Calculated properties

* intermetallic Pt5Ni4Co (P4/mmm, No. 123), under +5.4% shear between [110] and [001]: r²SCAN N(E) within ~0.2 eV of EF 0.975 states/eV per atom, DOS spin polarization near EF -61.02 %, largest atomic spin magnetic moment 2.139 μB
* anti-CdI2-type Ti2O, uniaxial strain ∥ [1-100]: -3%: MS0 N(E) within ~0.2 eV of EF 0.337 states/eV per atom, average Fermi velocity 4.164 10⁵ m/s, E_strained − E_unstrained 11.11 meV per atom, σ (uniaxial, tension positive) -8.970 GPa
* Lu3Ru2Al (P4/mmm), -3.6% biaxial strain in the (001) plane, other dimensions held: PBEsol N(E) within ~0.2 eV of EF 0.509 states/eV per atom, E_strained − E_unstrained 46.33 meV per atom, average in-plane normal stress (+ tensile, − compressive) -11.25 GPa
* ordered LuAs0.5Sb0.5 (R-3m, No. 166): revTPSS N(E) within ~0.2 eV of EF 0.150 states/eV per atom, average Fermi velocity 7.275 10⁵ m/s
* Cu5Ge (copper germanide) (R32, No. 155), uniaxial strain ∥ [11-20]: +0.75%: PBEsol N(E) within ~0.2 eV of EF 0.281 states/eV per atom, E_strained − E_unstrained 0.276 meV per atom, σ (uniaxial, tension positive) 0.962 GPa
* BaRhO3 (barium rhodium oxide) (P63/mmc, No. 194): TPSS N(E) within ~0.2 eV of EF 0.563 states/eV per atom
* BaZnSi (barium zinc silicide) (P63/mmc, No. 194), (10-10)-plane biaxial strain: +1.2%: MVS N(E) within ~0.2 eV of EF 0.201 states/eV per atom
* ScGaAl2As4 (scandium gallium aluminum arsenide) (C2/m, No. 12): OFR2 N(E) within ~0.2 eV of EF 0.315 states/eV per atom
* HfSb (hafnium antimonide) (P213, No. 198): r²SCAN N(E) within ~0.2 eV of EF 0.351 states/eV per atom, modulus of rigidity (Hill average) 61.51 GPa, aggregate Young's modulus Y (VRH) 157.1 GPa, elastic constant C11 230.7 GPa, elastic constant C12 60.92 GPa, elastic constant C44 49.47 GPa
* Sr2TiIrO6 (strontium titanium iridium oxide) (C2/m, No. 12), at the lattice parameters of Sr2HfIrO6: r2SCAN+D3(BJ) N(E) within ~0.2 eV of EF 0.468 states/eV per atom
* ordered Ba0.5Sr0.5PtPb3 (Amm2, No. 38): HSEsol N(E) within ~0.2 eV of EF 0.360 states/eV per atom
* TiNbS (titanium niobium sulfide) (P4/nmm, No. 129): HSE06+D3(BJ) N(E) within ~0.2 eV of EF 0.349 states/eV per atom
* intermetallic V3Cr2 (R-3m, No. 166), at the lattice parameters of V3Mo2: LAK N(E) within ~0.2 eV of EF 1.147 states/eV per atom
* intermetallic Ru4Ni (Immm, No. 71): LAK N(E) within ~0.2 eV of EF 0.908 states/eV per atom
* MnRh2In (P4/mmm), -1% biaxial strain in the (001) plane: rMS-RPBEl N(E) within ~0.2 eV of EF 0.638 states/eV per atom, average Fermi velocity 2.815 10⁵ m/s, DOS spin polarization near EF 65.69 %, largest atomic spin magnetic moment 3.872 μB
* ordered HfIrCoIn0.5Ga0.5 (P-4m2, No. 115), (001)-plane biaxial strain: +2%: r2SCAN+rVV10 N(E) within ~0.2 eV of EF 0.593 states/eV per atom
* intermetallic VAu (P4/mmm, No. 123), uniaxial strain ∥ [001]: +3%: AM05 N(E) within ~0.2 eV of EF 1.207 states/eV per atom, average Fermi velocity 3.488 10⁵ m/s
* intermetallic Mn2FeCo (Amm2, No. 38): BEEF-vdW N(E) within ~0.2 eV of EF 1.335 states/eV per atom
* PtAl4Si (P4/mmm): r2SCAN+SOC N(E) within ~0.2 eV of EF 0.234 states/eV per atom
* ordered Hf0.75Ti0.25Fe (P4/mmm, No. 123): r²SCAN N(E) within ~0.2 eV of EF 0.216 states/eV per atom, modulus of rigidity (Hill average) 104.6 GPa, aggregate Young's modulus Y (VRH) 264.2 GPa, elastic constant C11 378.1 GPa, elastic constant C12 85.51 GPa, elastic constant C13 91.03 GPa
* Ba2BiPbS6 (P4/mmm): LDA N(E) within ~0.2 eV of EF 0.441 states/eV per atom
* WAs (tungsten arsenide) (Pnma, No. 62): rev-vdW-DF2 N(E) within ~0.2 eV of EF 0.460 states/eV per atom
* Ta5C3As2 (R-3m, No. 166): PBEsol N(E) within ~0.2 eV of EF 0.382 states/eV per atom
* Al3S4 (C2/m), on the lattice of Sc3S4: r²SCAN N(E) within ~0.2 eV of EF 0.201 states/eV per atom
* ordered ZrS1.5Se0.5 (Fmm2, No. 42), under 16 GPa pressure: r2SCAN+D3(BJ) N(E) within ~0.2 eV of EF 0.371 states/eV per atom
* intermetallic V3Mo2Cr4 (P-3m1, No. 164): LDA N(E) within ~0.2 eV of EF 0.577 states/eV per atom
* intermetallic Sr4AgCu3 (Pmm2, No. 25), uniaxial strain ∥ [100]: -0.5%: vdW-DF N(E) within ~0.2 eV of EF 0.547 states/eV per atom
* Lu2BiO2 (lutetium bismuth oxide) (I4/mmm, No. 139), under 4 GPa pressure: HSE06 N(E) within ~0.2 eV of EF 0.085 states/eV per atom
* CrCo2Ge (chromium cobalt germanide) (P4/mmm, No. 123), (110)-plane biaxial strain: -1.6%: PBEsol N(E) within ~0.2 eV of EF 0.519 states/eV per atom, average Fermi velocity 2.348 10⁵ m/s, DOS spin polarization near EF 95.77 %, largest atomic spin magnetic moment 1.963 μB, E_strained − E_unstrained 5.068 meV per atom, average in-plane normal stress (+ tensile, − compressive) -4.160 GPa
* CrCl3 (chromium chloride) (Pm-3m, No. 221): r2SCAN-L N(E) within ~0.2 eV of EF 1.450 states/eV per atom, average Fermi velocity 1.416 10⁵ m/s, DOS spin polarization near EF 98.77 %, largest atomic spin magnetic moment 3.988 μB [measured: CrCl3 (vacancy-ordered CdCl2 type): ordered moment = 3 μB (for Cr)]
* Ir3Pd5 (P4/mmm): r²SCAN N(E) within ~0.2 eV of EF 1.524 states/eV per atom
* intermetallic MnAu4Zn3 (I4/mmm, No. 139): r²SCAN N(E) within ~0.2 eV of EF 0.238 states/eV per atom, DOS spin polarization near EF -1.47 %, largest atomic spin magnetic moment 4.081 μB